DFT results

[B3LYP-D4/C-PCM] third transition state in the aqueous cleavage of the Si-Si bond of SiH(SiH3)(OH)-SiH3 (a cluster model of silicon) by F⁻ with NH4⁺, 3 further explicit waters, etchant at 1 mol/L, its parts already together, associative path; at this point: H transfer: internuclear distance of the scissile Si–Si bond to the leaving group = 4.024 Å, magnitude of the imaginary wavenumber = 852 cm^-1
[PBE0-D3(BJ)/SMD//B3LYP-D4] Si-Si bond cleavage in Si(SiH3)F2-SiH3 (a cluster model of silicon) by OH⁻ in aqueous solution, associative attack at 1 molar etchant, with 2 more water molecules included explicitly (remark: this method missed its lab check; the change with temperature is unreliable): common logarithm of the transition-state theory (TST) rate per bond per second in 1 molar etchant at 80 °C = 6.0
[r²SCAN-D4//ωB97X-D3(BJ)] gas-phase ion-pair formation e⁻ + BMe2(dmae) → BMe(dmae)⁺ + CH3⁻ + e⁻, dmae: 2-dimethylaminoethoxo (remark: not checked against measurements): thermochemical threshold at 0 K = 7.74 eV
[ωB97M-V//r²SCAN+rVV10] LiF (100), ligand transfer F* + SiBr(CH3)3 → Br* + SiF(CH3)3, which hands Br to a top Li atom (originally bonded to 5 F), lateral cell area of 1.18 nm² (remark: r2SCAN+rVV10 missed its lab check on barriers; the product has a lower form): max_(i<j) (E_j − E_i) along the reaction path, including desorption = 1.68 eV
[BEEF-vdW on rescaled rev-vdW-DF2 geometries] outward diffusion of sulfur at the ferromagnetic Ni(100) surface, θ = 1.8 S atoms nm⁻², segregation from the preferred site 2.15–4.3 Å deep to the preferred surface site (remark: not checked against measurements; a host atom moved far off its site; the saddle leads to a state with a displaced host atom): overall ΔE‡ (no ZPE correction) = 0.00 eV
[r²SCAN+rVV10] pristine (-111) facet of m-ZrO2, F atom (bonded to Cl, and to Zr of the surface; one of 2 alike) of intact adsorbed ClF3, adsorption density 0.75 nm⁻² (remark: at best metastable, as a reacted form is lower): bond distance R(F–Cl) = 1.90 Å, F(adsorbate)-Zr(surface) bond distance = 2.25 Å, height along the surface normal, measured from the adsorbate-free slab's topmost heavy atom = 1.2 Å
[optB88-vdW//rev-vdW-DF2] MoI4 adsorbed on Si-terminated tetragonal MoSi2(112) precovered with 7.3 H per nm², 1.24 nm² cell (remark: the same calculation in rev-vdW-DF2 missed its lab check on clean surfaces; the surface itself rearranges; the layer rearranges into a higher form than its reference, and a lower one may exist; it may split as it lands): adsorption energy E_ads (negative = bound) = -1.96 eV
[HSE06 ΔSCF on r²SCAN+rVV10 geometries] Si(100)-p(2×2) (clean, buckled dimers), C atom (bonded to 3 H and C; one of 4 alike) of intact adsorbed Hf(NEtMe)4, adsorption density 0.42 nm⁻² (remark: its lab check passed, but had no case like this): E_B(C 1s) (adsorbate-free surface E_vac = 0, calibrated to one experimental line) = 290.26 eV
[HSE06 on r²SCAN geometries] a-InGaZnO (In:Ga:Zn = 2:3:1), O atom (bonded to 2 Ga; to 2 Ga and 1 Zn without the defect; 2.53 Å from the defect) at an O vacancy with one H 2.0 Å away (charge -1; as H on metal; the missing O was bonded to 1 In and 2 Ga; the metals nearest to the vacant site are In at 1.5 Å, Ga at 2.0 Å, Ga at 2.6 Å, Zn at 3.3 Å and Ga at 3.4 Å) (remark: such values missed their lab check; a learned potential made the glass; it may ionize in a larger cell; metals trap two of the electrons, and in HSE06 such forms are almost never as stable as charge +1; the sign means little, as η is near 1): oxygen-17 quadrupolar coupling C_Q = 4.55 MHz
[DD-r²SCAN] 4H-silicon carbide, gallium–vacancy defect pair (Ga_Si–V_C), ground-state configuration in each charge state (remark: not checked against measurements): lowest diagonal component of the elastic dipole tensor in its principal axes, for charge state +1 and a Fermi level at the valence band edge (positive if it swells the crystal) = 0.7 eV, intermediate principal value of the force dipole tensor (elastic dipole, positive for dilation of the crystal) in the +1 charge state, E_F at the valence band top = 3.5 eV, largest elastic dipole eigenvalue at charge +1, Fermi energy at the valence-band maximum (positive if the lattice expands) = 4.7 eV
[r²SCAN-D4//ωB97X-D3(BJ)] the gas-phase ion-pair formation e⁻ + LaH(NEtMe)2 → La(NEtMe)2⁺ (rearranged) + H⁻ + e⁻ (remark: not checked against measurements): thermochemical threshold at 0 K = 6.62 eV
[r²SCAN+rVV10//rev-vdW-DF2] Zn-precovered Ru(0001) (15.7 Zn per nm²) with adsorbed ZnCl, simulation cell of 1.02 nm² in the surface plane (remark: the same calculation in rev-vdW-DF2 missed its lab check on clean surfaces): formation energy w.r.t. Zn(s) + HCl(g) + H2(g) = -0.94 eV
[r²SCAN on HSE06 geometries] cubic indium oxide, aluminum–gallium defect pair (Al_In–Ga_In), charge +1, spin 1/2, on the In site with 6 O at a mean 2.18 Å and the In site with 6 O at a mean 2.19 Å, about C1 symmetry, nucleus: In with 6 O at 2.09 to 2.36 Å, 4.77 Å from the atom with the most spin (remark: the isotropic part lacks core polarization): isotropic hyperfine coupling constant a_iso for ¹¹⁵In = -59.3 MHz, anisotropic ¹¹⁵In hyperfine interaction constant b (A∥ = a + 2b) = 2.22 MHz
[PBEsol ΔSCF on HSE06 geometries] amorphous SiO2 with an amorphous Al2O3 overlayer, O atom (bonded to 3 Al at 1.78 to 1.83 Å; 2.5 Å from the defect's centre; 0.6 Å into the amorphous Al2O3 from the interface) at interstitial H (charge -1; 1.4 Å into the amorphous SiO2 from the interface) in a stack (remark: atoms' shifts narrowly missed their lab check; one small model of the interface): O 1s binding energy shift relative to the average inside the defect-free amorphous Al2O3 = -0.12 eV, O 1s core-level shift in the initial-state approximation, relative to the average for atoms inside the amorphous Al2O3 in the absence of the defect = -0.20 eV, final-state contribution to the O 1s core-level shift relative to the mean line inside defect-free amorphous Al2O3 = 0.08 eV
[HSE06 on r²SCAN geometries] amorphous In-Zn oxide (In:Zn = 1:5), O atom (bonded to 1 In and 2 Zn; to 1 In and 3 Zn without the defect; 1.50 Å from the defect) at an O vacancy holding two H (charge +2; as one H on metal and a hydroxyl; the missing O was bonded to 4 Zn; nearest metals Zn at 1.7 Å, Zn at 2.0 Å, Zn at 2.2 Å, Zn at 2.6 Å and In at 3.1 Å) (remark: such values missed their lab check; a learned potential made the glass; includes a lasting rearrangement of the glass): oxygen-17 quadrupolar coupling C_Q = 2.37 MHz
[HSE06] 2H-molybdenum ditelluride (P6_3/mmc), nickel interstitial (Ni_i), μ_i = μ_i(pure element) for every species (remark: a lower state may be missing; a hybrid suits this metal reservoir poorly; not checked against measurements): defect formation energy E^f for a mid-gap Fermi level = 0.67 eV, equilibrium charge state for a mid-gap Fermi level = 0.00 e, formation energy at the VBM for charge state +1 = 0.18 eV, formation energy at the VBM for charge state 0 = 0.67 eV, formation energy at the VBM for charge state -1 = 1.81 eV